cubic sodium bromide (110)/tetragonal cadmium tin arsenide (110) heterostructure, fit 2 | r²SCAN+rVV10 with HSE06 band edges | valence band offset Ev(NaBr) − Ev(CdSnAs2) -2.74 eV | conduction band offset Ec(NaBr) − Ec(CdSnAs2) 2.40 eV
cubic cadmium telluride (110)/rhombohedral NaScO2(10-14) heterostructure | r²SCAN+rVV10 with HSE06 band edges | valence band offset Ev(CdTe) − Ev(NaScO2) 1.43 eV | conduction band offset Ec(CdTe) − Ec(NaScO2) -3.07 eV
cubic barium selenide (100)/trigonal BaMg2Bi2(10-11) heterostructure | r²SCAN+rVV10 with HSE06 band edges | valence band offset Ev(BaSe) − Ev(BaMg2Bi2) -2.30 eV | conduction band offset Ec(BaSe) − Ec(BaMg2Bi2) -0.201 eV
cubic barium telluride (100)/orthorhombic Ba2ZnSb2(010) heterostructure | r²SCAN+rVV10 with HSE06 band edges | valence band offset Ev(BaTe) − Ev(Ba2ZnSb2) -1.27 eV | conduction band offset Ec(BaTe) − Ec(Ba2ZnSb2) 0.157 eV
cubic strontium fluoride (111)/trigonal lanthanum oxyselenide (0001) heterostructure, fit 2 | r²SCAN+rVV10 with HSE06 band edges | valence band offset Ev(SrF2) − Ev(La2O2Se) -4.90 eV | conduction band offset Ec(SrF2) − Ec(La2O2Se) 0.912 eV
cubic rubidium fluoride (100)/cubic sodium chloride (100) heterostructure, fit 2 | r²SCAN+rVV10 with HSE06 band edges | valence band offset Ev(RbF) − Ev(NaCl) -0.711 eV | conduction band offset Ec(RbF) − Ec(NaCl) 0.346 eV
orthorhombic cesium peroxide (010)/rhombohedral RbTmO2(10-14) heterostructure | r²SCAN+rVV10 with HSE06 band edges (remark: 4f levels left out) | valence band offset Ev(CsO) − Ev(RbTmO2) 1.70 eV | conduction band offset Ec(CsO) − Ec(RbTmO2) -0.184 eV
cubic sodium fluoride (100)/trigonal MgAl2C2(10-11) heterostructure | r²SCAN+rVV10 with HSE06 band edges | valence band offset Ev(NaF) − Ev(MgAl2C2) -6.23 eV | conduction band offset Ec(NaF) − Ec(MgAl2C2) 0.0759 eV
cubic gallium arsenide (110)/cubic indium phosphide (110) heterostructure | r²SCAN+rVV10 with HSE06 band edges | valence band offset Ev(GaAs) − Ev(InP) 0.407 eV | conduction band offset Ec(GaAs) − Ec(InP) 0.331 eV [measured: the interface of InP with GaAs: conduction band offset 0.43 eV (in size)]
cubic barium fluoride (111)/hexagonal lanthanum fluoride selenide (10-12) heterostructure, fit 2 | r²SCAN+rVV10 with HSE06 band edges | valence band offset Ev(BaF2) − Ev(LaSeF) -5.02 eV | conduction band offset Ec(BaF2) − Ec(LaSeF) 1.37 eV
orthorhombic perovskite sodium magnesium fluoride (101)/rhombohedral RbLaO2(10-14) heterostructure | r²SCAN+rVV10 with HSE06 band edges | valence band offset Ev(NaMgF3) − Ev(RbLaO2) -3.46 eV | conduction band offset Ec(NaMgF3) − Ec(RbLaO2) 1.40 eV
trigonal tellurium(10-10)/cubic potassium chloride (100) heterostructure | r²SCAN+rVV10 with HSE06 band edges | valence band offset Ev(Te) − Ev(KCl) 2.87 eV | conduction band offset Ec(Te) − Ec(KCl) -3.31 eV